First-principles data

[r²SCAN] N dangling bond (two Si back-bonds) carrying added F in the interface region of Si₃N₄ on polar Al₀.₂₅Ga₀.₇₅N, depth 4.6 Å in a-Si₃N₄ from interface 2 with the N face (0001̄) of Al₀.₂₅Ga₀.₇₅N (remark: one site in one model; the site was built around H, so may be tight; a lower structure may be missing; the passivant doesn't stay bonded at the defect; the defect moves or rebonds away from this site; not checked against measurements): F passivation (binding) energy vs. interstitial F at 4.7 Å depth in amorphous Si₃N₄, E_F − E_V = E_g/2 in Al₀.₂₅Ga₀.₇₅N, positive if bound = -0.94 eV, F binding energy, E_F at the bottom of the Al₀.₂₅Ga₀.₇₅N conduction band, reference interstitial F 4.7 Å into amorphous Si₃N₄, positive when bound = -1.89 eV
[HSE] N vacancy with added F near the interface of Si₃N₄ on the polar faces of GaN, depth 1.2 Å in a-Si₃N₄ from interface 1 with the Ga face (0001) of GaN (remark: one site in one model; not checked against measurements): F binding energy, E_F at the top of the GaN valence band, reference interstitial F 4.7 Å into amorphous Si₃N₄, positive when bound = 4.31 eV, F passivation (binding) energy vs. interstitial F at 4.7 Å depth in amorphous Si₃N₄, E_F − E_V = E_g/2 in GaN, positive if bound = 2.82 eV, F binding energy, E_F at the bottom of the GaN conduction band, reference interstitial F 4.7 Å into amorphous Si₃N₄, positive when bound = 0.60 eV